DFT results

* Sc4AsSe4 [C2/m, #12]: MS1 DOS within ~0.2 eV of EF 0.273 states/eV per atom
* Ag5Pd4 [C2/m, #12], under biaxial strain of -1.5% in the (001) plane: EAM (force field) atomic volume 15.7 A^3/atom
* LiTaO2 [P63/mmc]: HSE06 calculated VBM–CBM gap 2.56 eV
* AlCuSiTe4 [I-4, #82]: rSCAN (remark: doubtful) reciprocal of the direction-averaged inverse hole effective mass 0.383 m_0